Calculated properties

formula	symmetry	system	theory	remark	result	lab value
Ni₅GaAs	P4/mmm	point defect Co_As, 1 in every 4 substituted	LDA	-	density of states within about 0.4 eV of the Fermi level 0.921 states/eV per atom; spin polarisation near the Fermi level -23.15 %; net spin moment of the cell 3.919 μB; largest spin moment on one atom 1.875 μB	-
Au₂Cu₂Sn	P4/mbm	point defect Pb_Sn, 1 in every 6 substituted	GGA-PBEsol	-	density of states within about 0.4 eV of the Fermi level 0.267 states/eV per atom	-
Ni₅Al	Cmmm	point defect Au_Ni (site 2 of 3), 1 in every 30 substituted	GGA-PBEsol	-	density of states within about 0.4 eV of the Fermi level 1.210 states/eV per atom; spin polarisation near the Fermi level -23.24 %; net spin moment of the cell 6.536 μB; largest spin moment on one atom 0.273 μB	-
HgP₂	P3̄m1	point defect V_P⁰, 27-atom supercell	TASK	-	density of states within about 0.4 eV of the Fermi level 0.190 states/eV per atom	-
Au₁₃In₃	P6̄m2	point defect Mg_In (site 1 of 2), 1 in every 6 substituted	MS-PBEl	doubtful	density of states within about 0.4 eV of the Fermi level 0.290 states/eV per atom	-
YTiPt6	P4/mmm	-	GGA-PBEsol	-	density of states within about 0.4 eV of the Fermi level 0.460 states/eV per atom	-
MgCd₄O₅	I4/m	-	GGA-PBEsol	-	density of states within about 0.4 eV of the Fermi level 0.185 states/eV per atom	-
Mo₂GaC	R3m	point defect Mn_Mo (site 1 of 2), 25% Mn doping	r²SCAN	-	density of states within about 0.4 eV of the Fermi level 0.451 states/eV per atom; spin polarisation near the Fermi level -14.57 %; net spin moment of the cell 2.067 μB; largest spin moment on one atom 2.386 μB	-
Ni₂Si₃	P6₃/mmc	-	BLYP	-	density of states within about 0.4 eV of the Fermi level 0.273 states/eV per atom	-
ScNi2Al	Fm-3m	Cu substituting for Ni, 1 in 16	r²SCAN	-	density of states within about 0.4 eV of the Fermi level 0.586 states/eV per atom	-
Ge₂Si₃C₅	Imm2	point defect C_Ge⁰ (next to 2 C), 50-atom supercell	LDA	-	density of states within about 0.4 eV of the Fermi level 0.076 states/eV per atom	-
Ti4Ru2NiAl9	P4mm	neutral Ru vacancy (site 1 of 2), 32-atom cell	optB88-vdW	-	density of states within about 0.4 eV of the Fermi level 0.694 states/eV per atom	-
Co₃Rh₂NiAl₆	Immm	-	LDA (VWN)	doubtful: the average over energy may be far from the value at the Fermi level itself, and can even change the other way	density of states within about 0.4 eV of the Fermi level 0.480 states/eV per atom	-
kotulskite (palladium monotelluride)	P6₃/mmc	-	SCAN+rVV10	-	density of states within about 0.4 eV of the Fermi level 0.499 states/eV per atom	-
V₆AlGe	Pm3̄	point defect Ga_Ge, 1 in every 4 substituted	r²SCAN	-	density of states within about 0.4 eV of the Fermi level 1.190 states/eV per atom; spin polarisation near the Fermi level -17.22 %; net spin moment of the cell 10.65 μB; largest spin moment on one atom 0.403 μB	-
La₃Cu₈Zn	P3m1	-	EV93	-	density of states within about 0.4 eV of the Fermi level 0.591 states/eV per atom	-
Nb₅MoC₆	P6̄2m	-	HSE	-	density of states within about 0.4 eV of the Fermi level 0.566 states/eV per atom; shear modulus (Hill average) 130.8 GPa; Young's modulus (Hill average) 343.7 GPa; highest zone-centre vibration of the computed cell 708.3 cm⁻¹; energy of mixing from MoC and NbC in the P-6m2 structure 14.98 meV/atom; Poisson's ratio (Hill average) 0.314	-
La₅Pt₂Sn	Fmmm	point defect Sn_Pt⁰ (site 2 of 2), 32-atom supercell	HSE	-	density of states within about 0.4 eV of the Fermi level 0.774 states/eV per atom	-
Sr₃Mg₃Ga₈	C2/m	-	HSE	-	density of states within about 0.4 eV of the Fermi level 0.248 states/eV per atom	-
Ir₄Ag₃	Fmmm	-	rev-vdW-DF2	-	density of states within about 0.4 eV of the Fermi level 0.758 states/eV per atom	-
Y₂IrRh	P4/mmm	-	r2SCAN+SOC	-	density of states within about 0.4 eV of the Fermi level 0.402 states/eV per atom	-
VPt3	Pm-3m	-	r²SCAN	-	density of states within about 0.4 eV of the Fermi level 0.873 states/eV per atom; spin polarisation near the Fermi level 55.04 %; largest spin moment on one atom 1.759 μB; orbital moment of the most magnetic element 0.018 μB	VPt3 (phase not stated): ordered moment 1 μB (for V, 1.7 K, atomically ordered)
Ba₂Pd₄SbBi₃	C222	-	HSE	-	density of states within about 0.4 eV of the Fermi level 0.437 states/eV per atom	-
Ge₇SiC₄	P3m1	-	GFN1-xTB (tight binding)	-	density of states within about 0.4 eV of the Fermi level 0.172 states/eV per atom	-